First-principles data

Calculations on the reaction C3H4F3S* + H* → CF3C2H4SH at a full inhibitor layer of CF3C2H4SH (bound by CF3C2H4SH + OH* → C3H4SF3* + H2O; 3.3 per nm²) on OH-terminated amorphous HfO$_2$ (6.7 OH nm⁻²) (1.19 nm² periodic slab model) with transition-state theory on r2SCAN+rVV10 (remark: this method missed its lab check on layers' densities and losses; one patch of a glass that a learned potential made) yield an Arrhenius-form activation energy for release of the gaseous product from the surface at 250 °C of 1.30 eV, a log10(ν$_{des}$ / s⁻¹) of the gaseous product at 250 °C of 18.4 and a base-10 logarithm of the product desorption rate constant in s⁻¹ at 250 °C of 5.9.
Calculations on the reaction MoH(C5H5)2* + H2 → MoH2(C5H5)2* + H* (with that H on an atom that held the fragment, and then MoC10H12 leaves to the gas) on product state of O-H* + MoCp2H2 → O-MoH(C$_5$H$_5$)$_2$* + H$_2$ on a-SiO$_2$ at 4.1 OH nm⁻² (lateral cell area 1.45 nm², under 10 Pa of gas) with transition-state theory on optB88-vdW//r2SCAN+rVV10 (remark: not checked against measurements; one patch of a glass that a learned potential made; the precursor's own reaction is doubtful; the slab has a lower form) yield an Arrhenius-form activation energy for release of the gaseous product from the surface at 250 °C of 1.28 eV and a base-10 logarithm of the product desorption rate constant in s⁻¹ at 250 °C of 6.3.
Calculations on the reaction Ru(PhEt)(Et-chd) → Ru(PhEt)* + Et-chd (Ru(PhEt)(Et-chd) = (1-ethyl-1,4-cyclohexadiene)(ethylbenzene)ruthenium) on bare amorphous Al2O3 (1.11 nm² cell, gas at 10 Pa) with transition-state theory on optB88-vdW//r2SCAN+rVV10 (remark: not checked against measurements; one patch of a glass that a learned potential made) yield an Arrhenius-form activation energy for release of the gaseous product from the surface at 250 °C of 1.07 eV and a base-10 logarithm of the product desorption rate constant in s⁻¹ at 250 °C of 6.5.
With transition-state theory on ωB97M-V//r2SCAN+rVV10, we obtain for the reaction N-H* + HfCl4 → N-HfCl3* + HCl at a full inhibitor layer of butanethiol (bound by BuSH + NH2* → C4H9S* + NH3; 3.4 per nm²), less one molecule per cell, on Si(100)-2×1 fully covered by H–Si–Si–NH$_2$ dimers with the same orientation along the row (lateral cell area 1.18 nm², under 10 Pa of gas) (remark: not checked against measurements; with estimated vibrations) an Arrhenius-form activation energy for release of the gaseous product from the surface at 250 °C of 0.24 eV and a base-10 logarithm of the product desorption rate constant in s⁻¹ at 250 °C of 12.2.
With transition-state theory on r2SCAN+rVV10, we obtain for the reaction F* + Hf(NEtMe)4 → NEtMe* + HfF(NEtMe)3 (Hf(NEtMe)4 = tetrakis(ethylmethylamido)hafnium) on TiN(111) fully covered by F atoms sitting where the next N layer would be (lateral cell area 0.93 nm², under 10 Pa of gas) (remark: not checked against measurements) an Arrhenius-form activation energy for release of the gaseous product from the surface at 250 °C of 0.69 eV, a log10(ν$_{des}$ / s⁻¹) of the gaseous product at 250 °C of 18.2 and a base-10 logarithm of the product desorption rate constant in s⁻¹ at 250 °C of 11.6.